{"compound": "ordered Cd0.6Zn0.4S", "system": "film, in (100) orientation,, ~8 Å thick ({110} of the parent cubic lattice), outermost S replaced by Se", "method": "DFT-r2SCAN", "ionization energy [eV]": 5.91}
{"compound": "trigonal magnesium mercury zinc telluride Mg2HgZnTe4(11-20) surface", "space_group": "P3m1", "system": "9.0 Å slab", "method": "AM05", "ionization energy [eV]": 5.35}
{"compound": "tin nickel fluoride Sn2NiF6", "system": "Ga_{Ni} defect in a sheet, substituted fraction x = 1/4", "method": "DFT-HSE06", "ionization energy [eV]": 4.22}
{"compound": "monoclinic barium gold bismuth selenide BaAuBiSe3(010) surface", "space_group": "P21/m", "system": "6.4 Å slab", "method": "WC", "remark": "doubtful: the cells may differ in a second way, such as a distortion that only some of them made, so their differences needn't come from the stated change", "ionization energy [eV]": 4.19}
{"compound": "Mo2SSe2Te", "system": "O substituting for S in a sheet, 1 in 6", "method": "DFT-PBEsol", "remark": "doubtful", "ionization energy [eV]": 5.33}
{"compound": "Sc2S2Te", "space_group": "Immm", "system": "(010) surface, 5.1 Å film", "method": "DFT-PBEsol", "ionization energy [eV]": 5.58}
{"compound": "NiAs-type magnesium telluride(11-20) surface", "system": "12.5 Å slab", "method": "revTPSS", "ionization energy [eV]": 5.78}
{"compound": "monoclinic Al3 B1 N1 P3(010) surface", "space_group": "Cm", "system": "3.5 Å slab", "method": "r²SCAN+D4", "ionization energy [eV]": 5.96}
{"compound": "orthorhombic B1 O2 Se1 Y1(100) surface", "space_group": "Cmc21", "system": "5.6 Å slab", "method": "DFT-r2SCAN", "ionization energy [eV]": 5.33}
{"compound": "InGa2As3", "space_group": "C2", "system": "(100) surface, 18.4 Å film", "method": "DFT-PBEsol", "ionization energy [eV]": 4.84}
{"compound": "orthorhombic lanthanum tantalate(110) surface", "system": "7.6 Å slab", "method": "DFT-HSE06", "ionization energy [eV]": 6.64}
{"compound": "monoclinic S4 Sb6 Se2 Te3", "space_group": "Cm", "system": "isolated sheet, number of layers: 1", "method": "DFT (LDA)", "remark": "doubtful", "ionization energy [eV]": 5.24}
{"compound": "barium monoxide", "system": "film, in (10-10) orientation,, ca. 8 Å thick, outermost barium exchanged for lead", "method": "DFT-r2SCAN", "ionization energy [eV]": 4.63}
{"compound": "orthorhombic sodium calcium bismuth oxide Na3Ca2BiO6(001) surface", "space_group": "Fddd", "system": "10.0 Å slab", "method": "OFR2", "ionization energy [eV]": 4.04}
{"compound": "monoclinic Ge2 O6 Sn1 Zn1(010) surface", "space_group": "C2/c", "system": "10.2 Å slab", "method": "DFT-PBEsol", "ionization energy [eV]": 6.17}
{"compound": "tetragonal ordered In0.75Ga0.25P(100) surface", "space_group": "I-42m", "system": "14.4 Å slab", "method": "r²SCAN+D3(BJ)-ATM", "ionization energy [eV]": 5.56}